First-principles data

When ScBe2C2 (space group P-3m1) is calculated with DFT-r2SCAN, the volumetric mass density is 3.17 g cm⁻³, the signed distance to the hull of all other phases (positive above) is 72 meV/atom and the total DOS at the Fermi energy is 0.34 per eV per atom.
We ran r2SCAN+rVV10 on CsRb4Cl5 (space group C2/m) and found that its magnetic moment per atom is 0.00 Bohr magnetons per atom.
When ordered K0.5Na0.5Br (space group R-3m) is calculated with r2SCAN+rVV10, the magnetic moment per atom is 0.00 Bohr magnetons per atom.
When EuIrC2 (space group Amm2) is calculated with r2SCAN+U, the E(trivalent) − E(divalent) is 0.14 eV per ion and the volume contraction on going from the divalent to the trivalent state is 8.4 %.
We ran DFT-r2SCAN on Sc2PtSn (space group P21/m) and found that its mean atomic volume is 20.8 A^3/atom.
When FeRh2Cu (space group Fm-3m) is calculated with DFT-r2SCAN, the largest local moment is 3.36 μB, the magnetization is 0.00 T, the abs(P(EF)) is 0.0 % and the energy of the lowest non-ferromagnetic order relative to the ferromagnetic state is -6 meV per magnetic atom.
When LaIBr2 (space group Cmcm) is calculated with DFT-HSE06, the calculated band gap Eg is 3.14 eV.
When Mg2ThI6 (space group P3m1) is calculated with r2SCAN+rVV10, the calculated band gap Eg is 0.41 eV.
When Cs2MnSnCl6 (space group Fm-3m) is calculated with DFT-r2SCAN, the largest local moment is 4.41 μB, the magnetization is 0.00 T and the energy of the lowest non-ferromagnetic order relative to the ferromagnetic state is -9 meV per magnetic atom.
When CsPbF3 (space group P213) is calculated with DFT-r2SCAN, the heat of formation is -2.66 eV per atom.
When La5Fe2O12 (space group C2) is calculated with r2SCAN+U, the volumetric mass density is 5.86 g cm⁻³ and the signed distance to the hull of all other phases (positive above) is 80 meV/atom.
We ran DFT-PBE on Na2Nb3B14 (space group P6/mmm) and found that its calculated band gap Eg is 0.00 eV.